Simulation summary

Crystal; System; Functional; Remark; Ionisation energy (face with the higher vacuum level) [eV]; Ionisation energy (face with the lower vacuum level) [eV]; Electron affinity (face with the higher vacuum level) [eV]; Electron affinity (face with the lower vacuum level) [eV]; Theoretical band gap (counting any surface states) [eV]
unsupported (111) nanosheet comprising 5 cationic layers of m-Hf0.5Zr0.5O2 (P21/c); Hf/Zr alternating plane by plane, after adsorption of 4 H2O per side per 49 Å² cell; r²SCAN+rVV10; "not checked against measurements; sensitive to the arrangement of H; the k-mesh can miss a band edge"; 6.42; 6.30; 2.02; 1.90; 4.4